Computed values

When Ge3SSe2 (space group C2/m, monoclinic) is calculated with DFT (r2SCAN), the net moment is 0.00 μB/atom. We ran r²SCAN+rVV10 on C5H4O3N2S2 (space group P-1, triclinic) and found that its bulk modulus is 23 GPa. When InSc2Se (space group P6_3/mmc, hexagonal) is calculated with DFT (r2SCAN), the volume is 22.5 Å³/atom. We ran r²SCAN+rVV10 on the (20-1) surface of C6O2F4 (space group P21/c) and found that its surface energy is 0.13 J/m2.